First-principles data

Calculations on RhPd2Be2 (I4/mmm) with r2SCAN yield a density of 9.50 g/cm³, an energy above competing phases of 13 meV/atom, a cohesive energy of 4.78 eV/atom and a states at Fermi level of 0.50 per eV per atom.